First-principles data

tetragonal Mg2Ni4C [No. 141] by DFT-PBEsol -> bulk modulus 146 GPa
orthorhombic Ca2HfO4 [No. 61] by r2SCAN+rVV10 -> bulk modulus 140 GPa
tetragonal Zr4CuGe [No. 97] by DFT-r2SCAN -> bulk modulus 117 GPa
monoclinic CsAgTe3 [No. 15] by DFT-r2SCAN -> bulk modulus 14 GPa
CaAu2P4 [Fddd] by DFT-r2SCAN -> bulk modulus 54 GPa
tetragonal CaMgSi2N4 [No. 82] by DFT-r2SCAN -> bulk modulus 155 GPa
BaMg3O4 [Pm-3m] by DFT-r2SCAN -> bulk modulus 112 GPa
orthorhombic TiCoSi [No. 62] by DFT-r2SCAN -> bulk modulus 186 GPa
monoclinic Mg5CdO6 [No. 12] by DFT-r2SCAN -> bulk modulus 161 GPa
hexagonal Ba4Nb2O9 [No. 176] by DFT-r2SCAN -> bulk modulus 81 GPa
hexagonal K2Ni12As7 [No. 174] by DFT-PBEsol -> bulk modulus 131 GPa
Zr3P [P42/n] by DFT-r2SCAN -> bulk modulus 129 GPa